Calculated properties

compound; symmetry; system; functional; distance from the Ce atom to its nearest neighbour, Te (charge 0) [Å]; displacement of the Ce atom from the lattice site (charge 0) [Å]; distance from the Ce atom to its nearest neighbour, Te (charge -1) [Å]; displacement of the Ce atom from the lattice site (charge -1) [Å]; distance from the Ce atom to its nearest neighbour, Te (charge -2) [Å]; displacement of the Ce atom from the lattice site (charge -2) [Å]
2H-MoTe2; P63/mmc; Ce on Mo's site; DD-RSH-CAM; 2.93; 0.03; 2.91; 0.00; 2.91; 0.00